compound  symmetry  case  method  remark  result
LiAg3Ru2O6  C2/m  V substituting for Ru, 1 in 6  HSE12s  -  total spin magnetic moment of the cell 11 μB; maximum atom-resolved spin moment 1.421 μB
ZrV2O7  Pa-3  Fe substituting for Zr, 1 in 4  DD-r2SCANH  -  total spin magnetic moment of the cell 2 μB; maximum atom-resolved spin moment 2.033 μB
CsO3Cl  #160  Se on the Cl site, 1 in 7  r²SCAN  -  total spin magnetic moment of the cell 1 μB; maximum atom-resolved spin moment 0.207 μB
BaLa2PdO5  #127  Fe on the Pd site, 1 in 4  vdW-DF-cx+U  -  total spin magnetic moment of the cell 4 μB; maximum atom-resolved spin moment 3.685 μB
tetragonal lanthanum niobate  -  Hf on the Nb site, 25% Hf  AM05  -  total spin magnetic moment of the cell 0.986 μB; maximum atom-resolved spin moment 0.115 μB
MoBr3  Pmmn  Se substituting for Br (site 1 of 4), 1 in 24  rVV10  -  total spin magnetic moment of the cell 1 μB; maximum atom-resolved spin moment 1.772 μB
zinc indium sulfide (ZnIn2S4)  -  Hg on the In site (4-fold site) in a sheet, 1 in 8  r2SCAN+rVV10  doubtful: the moment doesn't fit the electron count, so bands are partly filled on this k-mesh  total spin magnetic moment of the cell 0.556 μB; maximum atom-resolved spin moment 0.094 μB
2H-WS2  P63/mmc  Mg substituting for W, 1 in 8  SCAN0  doubtful: the moment doesn't fit the electron count, so bands are partly filled on this k-mesh  total spin magnetic moment of the cell 1 μB; maximum atom-resolved spin moment 0.277 μB
Cs2Bi2O5  #1  N on the O site (site 5 of 5), 20% N  GGA-PBEsol  doubtful  total spin magnetic moment of the cell 0.242 μB; maximum atom-resolved spin moment 0.093 μB
cadmium metastannate (CdSnO3)  #155  Ag on the Cd site, 1 in 6  LDA  -  total spin magnetic moment of the cell 1.04 μB; maximum atom-resolved spin moment 0.360 μB
LiSrCrF6  P312  neutral F interstitial, 27-atom cell  SCAN+rVV10  -  total spin magnetic moment of the cell 8 μB; maximum atom-resolved spin moment 2.826 μB
Ga3Al4BN8  Cm  neutral Al vacancy (site 2 of 3), 32-atom cell  LDA  -  total spin magnetic moment of the cell 1.001 μB; maximum atom-resolved spin moment 0.280 μB
Ti6Al2O  #225  neutral vacancy on the Al sublattice, 36-atom cell  HSE06  doubtful  total spin magnetic moment of the cell 0.250 μB; maximum atom-resolved spin moment 0.020 μB
Cr2Ag2SbS6  #12  vanadium on the Cr site, 1 in 6  GGA-PBEsol  -  total spin magnetic moment of the cell 14 μB; maximum atom-resolved spin moment 2.523 μB
KOsOCl4  -  Rb on the K site in a sheet, 1 in 4  GGA-PBEsol  doubtful  total spin magnetic moment of the cell 2.658 μB
BaLaAgS3  #63  Bi on the S site (5-fold site), 1 in 18  r²SCAN  -  total spin magnetic moment of the cell 1 μB; maximum atom-resolved spin moment 0.311 μB